Crystal  System  Theory  Remark  Minimum E_seg with respect to an equivalent bulk NiSi site (negative if bound) [eV]
Mn substituting for Ni at the (110) twin boundary in MnP-type NiSi  1.47 solute atoms per nm²  r2SCAN meta-GGA  not checked against measurements  -0.14